Compound; Space group; System; Method; Remark; Result; expt.
MgSnP2O8; C2/m, No. 12; (010) biaxial strain, ε = +0.5%; r²SCAN; -; volume 11.4 Å³/atom; -
SeO2; P4_2/mbc, No. 135; -; r2SCAN+D3(BJ); -; "onset of strong absorption (10 per μm) 4.398 eV; reflectance at 589 nm 13.25 %; refractive index at 589 nm 2.145; extinction coefficient at 589 nm 0.000; refractive index at 193 nm 1.907; extinction coefficient at 193 nm 1.246"; refractive index = 1.76 (at 589 nm)
RuNi5; Amm2, No. 38; (010) biaxial strain, ε = +1.2%; r²SCAN; -; "density of states within about 0.2 eV of the Fermi level 1.213 states/eV per atom; spin polarisation near the Fermi level -57.50 %; largest spin moment on one atom 1.042 μB"; -
PbFBr; C2/m, No. 12; -; DD-PBE0; -; calculated smallest direct gap 4.887 eV; -
AlHfTaO6; P4_2nm, No. 102; -; PBEsol; -; mean electron mass 0.99 m_e; -
Zr5In2Ge; I4/mmm, No. 139; -; PET-OMat-S (machine-learned potential); -; "elastic constant C44 66.31 GPa; Poisson's ratio (Hill average) 0.326; longitudinal speed of sound in a polycrystal 4.474 km/s; transverse speed of sound in a polycrystal 2.272 km/s; elastic Debye temperature 273.1 K"; -
MgCdSn4O6; Pm, No. 6; -; HSE06; -; calculated band gap 0.80 eV; -
ReFe2Si3; Cmmm, No. 65; same cell size and shape as MnFe2Si3; LDA; -; net moment 0.00 μB/atom; -
MgBeMn2Te4; R3m, No. 160; -; MACE-MPA-0 (machine-learned potential); not the ground state; "shear modulus (Hill average) 14.65 GPa; Young's modulus (Hill average) 39.11 GPa; elastic constant C11 58.21 GPa; elastic constant C12 26.58 GPa; elastic constant C13 27.63 GPa; elastic constant C33 78.58 GPa"; -
ZrB12; Fm-3m; -1% biaxial strain in the (001) plane; MACE-MPA-0 (machine-learned potential); -; "energy relative to the unstrained cell 1.887 meV/atom; mean in-plane stress, positive in tension -3.898 GPa"; -
Ni4BGe; P4/mmm, No. 123; -; PBEsol; without LO-TO splitting; top optical phonon 512 cm-1; -
La4PTe2Se; P2/m, No. 10; same cell size and shape as La4PTe2S; PBEsol; -; "density of states within about 0.2 eV of the Fermi level 0.453 states/eV per atom; shear modulus (Hill average) 36.89 GPa; Young's modulus (Hill average) 95.39 GPa; Poisson's ratio (Hill average) 0.293; longitudinal speed of sound in a polycrystal 4.366 km/s; transverse speed of sound in a polycrystal 2.363 km/s"; -
TiSn3SSe7; P3m1; -; PBEsol+DMFT; -; calculated band gap 0.24 eV; -
SiCl4; C2/c, No. 15; -; HSE06+D3; -; "density 1.804 g/cm³; mean distance to the nearest neighbour 2.016 Å; lattice constant a 11.65 Å; β of the conventional cell 118.0 °; mean distance from the Cl site to its first shell of neighbours 2.016 Å"; SiCl4 (phase not stated): density = 1.9 g/cm³ (176 K)
CsAuHgSe2; Cmme, No. 67; -; evGW@r2SCAN; -; calculated band gap 2.52 eV; -
A15 V3Ga; Pm-3n, No. 223; -; LDA (VWN); -; density of states within about 0.2 eV of the Fermi level 1.862 states/eV per atom; -